First-principles data

* monoclinic ZrO2 in P21/c, N on O's site next to Ta on Zr's site, charge -1, spin 1/2, on the O site with 4 Zr at a mean 2.21 Å, about C1 symmetry, nucleus: Zr with 6 O at 2.08 to 2.29 Å and 1 N at 2.12 Å, 3.93 Å from the atom with the most spin: PBEsol on HSE06 geometries Voronoi atomic spin population ρ 0.037 electrons
* w-AlN, V_N-Zr_Al associate, charge 0, spin 1, about Cs symmetry, nucleus: Al with 4 N at 1.88 to 1.90 Å, 3.31 Å from the atom with the most spin, mean of 2 alike: PBEsol on HSE06 geometries Voronoi atomic spin population ρ 0.004 electrons
* cubic Y₂O₃, Sb_Y center, charge -3, spin 1/2, on the Y site with 6 O at a mean 2.28 Å, about C2 symmetry, nucleus: Y with 6 O at 2.19 to 2.35 Å, 5.85 Å from the atom with the most spin, mean of 2 alike: DD-PBE0 on HSE06 geometries (remark: this charge is never the stable one) Voronoi atomic spin population ρ 0.003 electrons
* 4H-SiC in P6₃mc, no. 186, C-site vacancy next to vanadium replacing Si, 4H polytype, charge -2, spin 1/2, on the hexagonal site of C and the quasi-cubic site of Si, about Cs symmetry, nucleus: Si with 4 C at 1.85 to 1.90 Å, 2.99 Å from the atom with the most spin, mean of 2 alike: r²SCAN on HSE06 geometries Voronoi atomic spin population ρ 0.006 electrons
* diamond cubic Si in Fd-3m, Zn on Si's site next to interstitial Na, charge 0, spin 1/2, about Cs symmetry, nucleus: Si with 3 Si at 2.33 to 2.41 Å, 1 Zn at 2.71 Å and 1 Na at 2.77 Å, with the most spin: hybrid DFT (HSE06) (remark: probably depends on the cell's size) Voronoi atomic spin population ρ 0.314 electrons, site-projected net spin of s character (PAW sphere) 0.014 electrons, net p-electron spin within the atom's projector augmented-wave sphere 0.123 electrons, atomic d spin population ρd (PAW sphere) 0.001 electrons
* monoclinic HfO2 in P21/c, Si on Hf's site next to interstitial Cu, charge +2, spin 1/2, about C1 symmetry, nucleus: Hf with 7 O at 2.08 to 2.21 Å and 1 Cu at 2.74 Å, 2.74 Å from the atom with the most spin: hybrid DFT (HSE06) Voronoi atomic spin population ρ -0.004 electrons, atomic d spin population ρd (PAW sphere) -0.004 electrons
* wurtzite GaN in P6₃mc, no. 186, Beᵢ-Mn_Ga associate, charge +2, spin 2, about Cs symmetry, nucleus: Mn with 4 N at 1.93 to 2.21 Å, part of the defect and with the most spin: PBEsol on HSE06 geometries Voronoi atomic spin population ρ 3.604 electrons
* zinc-blende GaP, Si_Ga-Si_Ga associate, charge +1, spin 1/2, about C2v symmetry, nucleus: P with 4 Ga at 2.34 to 2.36 Å, 5.9 Å from the atom with the most spin, mean of 2 alike: PBEsol on HSE06 geometries Voronoi atomic spin population ρ 0.022 electrons
* low quartz (SiO₂), Hf_Si-C_Si associate, charge +1, spin 1/2, about C1 symmetry, nucleus: Si with 4 O at 1.59 to 1.68 Å, 1.68 Å from the atom with the most spin: hybrid DFT (HSE06) Voronoi atomic spin population ρ -0.007 electrons, site-projected net spin of s character (PAW sphere) -0.004 electrons, net p-electron spin within the atom's projector augmented-wave sphere -0.010 electrons, atomic d spin population ρd (PAW sphere) 0.001 electrons
* ZrSiO4 in I41/amd, N on O's site next to P on Si's site, charge -1, spin 1/2, about C1 symmetry, nucleus: O with 1 Si at 1.61 Å and 2 Zr at 2.19 to 2.22 Å, 2.22 Å from the atom with the most spin: r²SCAN on HSE06 geometries (remark: this charge is never the stable one) Voronoi atomic spin population ρ 0.031 electrons
* C in Fd-3m, B on C's site next to O on C's site, charge -2, spin 1/2, about C1 symmetry, nucleus: C with 4 C at 1.47 to 1.55 Å, 1.47 Å from the atom with the most spin, the higher in isotropic coupling's size of 2 such: r²SCAN on HSE06 geometries Voronoi atomic spin population ρ -0.008 electrons
* HfZrO₄ in Pc, no. 7, W_Hf-Ga_Hf associate, polar orthorhombic phase, Hf and Zr in alternate (001) planes, charge -2, spin 3/2, about C1 symmetry, nucleus: Hf with 7 O at 2.04 to 2.26 Å, 3.43 Å from the atom with the most spin: r²SCAN on HSE06 geometries Voronoi atomic spin population ρ 0.009 electrons
* hexagonal La₂O₃ in P-3m1, no. 164, V_O-Al_La associate, charge -2, spin 1, on the O site with 4 La at a mean 2.39 Å, about C1 symmetry, nucleus: La with 6 O at 2.35 to 2.84 Å, 3.83 Å from the atom with the most spin: r²SCAN on HSE06 geometries (remark: the ground state is unsure; probably depends on the cell's size) Voronoi atomic spin population ρ 0.135 electrons
* diamond-cubic Ge in Fd-3m, vacancy of Ge next to interstitial H, at the measured lattice, charge 0, spin 1/2, about Cs symmetry, nucleus: Ge with 4 Ge at 2.45 Å, 4.14 Å from the atom with the most spin: PBEsol on HSE06 geometries (remark: probably depends on the cell's size; sensitive to the k-mesh) Voronoi atomic spin population ρ 0.027 electrons
* rutile GeO₂ in P4₂/mnm, no. 136, Os_Ge center, charge +1, spin 3/2, about D2h symmetry, nucleus: Os with 6 O at 1.93 to 1.94 Å, part of the defect and with the most spin: DD-PBE0 on HSE06 geometries (remark: the ground state is unsure) Voronoi atomic spin population ρ 2.065 electrons
* BN in F-43m, no. 216, Si_B-C_B associate, charge +1, spin 1/2, about Cs symmetry, nucleus: C with 3 N at 1.45 Å, part of the defect and with the most spin: r²SCAN on HSE06 geometries (remark: this charge is never the stable one) Voronoi atomic spin population ρ 0.619 electrons
* zircon-type HfSiO₄, Ti_Hf center, charge -2, spin 1, about Cs symmetry, nucleus: Ti with 8 O at 2.12 to 2.71 Å, part of the defect and with the most spin: DD-PBE0 on HSE06 geometries Voronoi atomic spin population ρ 1.747 electrons
* MgO in Fm-3m, Au on Mg's site, charge +2, spin 1/2, about D4h symmetry, nucleus: Au with 6 O at 2.02 to 2.21 Å, part of the defect and with the most spin: hybrid DFT (HSE06) Voronoi atomic spin population ρ 0.383 electrons, site-projected net spin of s character (PAW sphere) -0.003 electrons, net p-electron spin within the atom's projector augmented-wave sphere -0.014 electrons, atomic d spin population ρd (PAW sphere) 0.389 electrons
* rutile (TiO₂), Ru_Ti center, charge -1, spin 1/2, about D2h symmetry, nucleus: Ti with 6 O at 1.94 to 2.01 Å, 3.57 Å from the atom with the most spin, mean of 4 alike: DD-PBE0 on HSE06 geometries Voronoi atomic spin population ρ 0.009 electrons
* cassiterite (SnO₂), Rh_Sn center, charge +1, spin 1, about D2h symmetry, nucleus: Rh with 6 O at 1.94 to 1.96 Å, part of the defect and with the most spin: hybrid DFT (HSE06) Voronoi atomic spin population ρ 1.167 electrons, site-projected net spin of s character (PAW sphere) 0.004 electrons, net p-electron spin within the atom's projector augmented-wave sphere 0.001 electrons, atomic d spin population ρd (PAW sphere) 1.163 electrons, f component of the site's PAW-sphere spin magnetisation -0.001 electrons
* zinc-blende InP in F-43m, C on P's site next to a vacancy of P, charge +1, spin 1/2, about Cs symmetry, nucleus: In with 3 P at 2.52 Å, 4.43 Å from the atom with the most spin, mean of 2 alike: DD-PBE0 on HSE06 geometries (remark: this charge is never the stable one) Voronoi atomic spin population ρ 0.151 electrons
* zinc-blende GaAs in F-43m, no. 216, Pd_Ga center, charge -1, spin 1, about C3v symmetry, nucleus: As with 4 Ga at 2.44 to 2.45 Å, 6.25 Å from the atom with the most spin, mean of 3 alike: r²SCAN on HSE06 geometries (remark: the ground state is unsure; sensitive to the k-mesh) Voronoi atomic spin population ρ 0.014 electrons
* c-In₂O₃, V_In-Zr_In associate, charge -1, spin 1/2, on the In site with 6 O at a mean 2.18 Å and the In site with 6 O at a mean 2.19 Å, about C1 symmetry, nucleus: In with 6 O at 2.10 to 2.27 Å, 2.22 Å from the atom with the most spin: PBEsol on HSE06 geometries (remark: this charge is never the stable one) Voronoi atomic spin population ρ -0.006 electrons
* tetragonal SrTiO₃ in I4/mcm, no. 140, Mn_Ti center, charge -1, spin 2, about C1 symmetry, nucleus: Ti with 6 O at 1.80 to 2.05 Å, 3.89 Å from the atom with the most spin: r²SCAN on HSE06 geometries (remark: some of the distortion may be the host's own) Voronoi atomic spin population ρ 0.034 electrons